DFT results

1. amorphous InGaZnO4 with a low mass density of 5.24 g cm⁻³, O atom (bonded to 2 In and 1 Zn; 3.83 Å from the defect) at an O vacancy (charge 0; the missing O was bonded to 1 In, 1 Ga and 1 Zn; nearest metals Ga at 1.5 Å, In at 1.9 Å, Zn at 3.0 Å, Zn at 3.4 Å and Zn at 3.7 Å): r²SCAN (remark: not checked against measurements; a learned potential made the glass; with the core hole its sign may differ) O 1s binding energy shift in the initial-state approximation, relative to the O mean in the pristine film -0.76 eV, initial-state contribution to the O 1s binding energy shift, referenced to the same atom with no defect present -0.02 eV
2. amorphous In-Ga oxide (In:Ga = 1:5), O atom (bonded to 3 Ga; 3.66 Å from the defect) at interstitial H (charge -1; as a hydroxyl; nearest metals Ga at 2.5 Å, In at 2.6 Å, Ga at 2.7 Å, Ga at 3.0 Å and Ga at 3.1 Å): r²SCAN (remark: not checked against measurements; a learned potential made the glass; metals trap two of the electrons, and in HSE06 such forms are almost never as stable as charge +1; without the cell's charged background, about 0.2 eV higher per unit of positive charge; with the core hole its sign may differ) O 1s binding energy shift in the initial-state approximation, relative to the O mean in the pristine film -0.39 eV, initial-state contribution to the O 1s binding energy shift, referenced to the same atom with no defect present -0.04 eV